3C-SiC (F-43m), Mn atom occupying a Si lattice site, charge +1, 2 unpaired electrons, no free-carrier scattering, 1e20 defects/cm³, 300 K, relaxation-time approximation by r²SCAN + T-matrix and Boltzmann transport (remark: this method missed its lab check on dopants that give free carriers; the defect's scattering is probably a little low; leaves out scattering by the defect's spin or reorientation; may not be converged in the phonon mesh) → vibrational frequency below which modes carry 50% of the phonon heat flux 3.0 THz, phonon MFP Λ at κ_cum/κ_L = 50% 1100 nm